DFT results

GGA-PBE gives rhombohedral CuInO$_{2}$ (space group R3m) (under an applied pressure of 1.5 GPa) a cell length a of 3.471 Å, a c-axis length of 16.13 Å, a density of 6.227 g cm⁻³ and a mean nearest-neighbor separation of 2.070 Å.